Computed values

When the gas-phase reaction InMe2(OCH2CF3) → InMe2 + OCH2CF3 is calculated with PBE0-D3(BJ), the R(In-O_LG) in the reactant, LG = leaving group is 2.038 Å, the total WMBO to the leaving ligand is 0.66, the inverse compliance constant of the breaking bond is 216 N/m, the Bader charge of the leaving ligand in the reactant is -0.73 e and the electronic dissociation energy to unrelaxed fragments is 380 kJ/mol.